| Crystal | Case | Theory | Remark | Result |
|---|---|---|---|---|
| InGaZnO4 (amorphous) | Zn atom (bonded to 4 O; 2.52 Å from the defect) at an O vacancy holding one H (charge -1; as H on metal; the missing O was bonded to 3 In; nearest metals In at 1.9 Å, In at 2.0 Å, In at 2.2 Å, Zn at 3.0 Å and In at 3.1 Å) | r2SCAN | such values missed their lab check; a learned potential made the glass; it may ionize in a larger cell; metals trap two of the electrons, and in HSE06 such forms are almost never as stable as charge +1 | C_Q(⁶⁷Zn) -24.9 MHz; EFG asymmetry parameter η 0.67 |
| non-crystalline In–Ga–Zn oxide with [In]:[Ga]:[Zn] = 1:1:4 | Zn atom (bonded to 4 O; 3.63 Å from the defect) at an O vacancy holding one H (charge -1; as H on metal; the missing O was bonded to 4 Zn; nearest metals Zn at 1.9 Å, Zn at 2.1 Å, Zn at 2.1 Å, Zn at 2.8 Å and Zn at 3.0 Å) | r2SCAN | such values missed their lab check; a learned potential made the glass; it may ionize in a larger cell; metals trap two of the electrons, and in HSE06 such forms are almost never as stable as charge +1 | C_Q(⁶⁷Zn) 9.8 MHz; EFG asymmetry parameter η 0.78 |
| amorphous In-Zn oxide (In:Zn = 1:3) | Zn atom (bonded to 4 O; 3.72 Å from the defect) at an O vacancy holding one H (charge -1; as H on metal; the missing O was bonded to 1 In and 3 Zn; nearest metals Zn at 1.5 Å, Zn at 1.8 Å, In at 2.0 Å, Zn at 2.5 Å and Zn at 3.1 Å) | HSE06 on r2SCAN geometries | such values missed their lab check; a learned potential made the glass; it may ionize in a larger cell; metals trap two of the electrons, and in HSE06 such forms are almost never as stable as charge +1 | C_Q(⁶⁷Zn) -12.8 MHz |